Computed values

bare amorphous Al2O3, one impact of a neutral 35 eV Ar atom, incident along the normal, aimed at a point 0.1 Å from the highest Al atom, on a line that passes 0.10 Å from Al 0.5 Å below the top and 1.69 Å from O at the top, slab at 0 K | r2SCAN molecular dynamics (remark: one trajectory, not a mean; a learned potential made the glass) | max. Ar depth relative to the highest host atom (positive below, negative above) -0.54 Å | distance of closest approach between the projectile and any Al atom 1.40 Å | distance of closest approach between the projectile and any O atom 2.00 Å | largest kinetic energy acquired by a recoiling Al atom of the target 23.51 eV | largest kinetic energy acquired by a recoiling O atom of the target 8.81 eV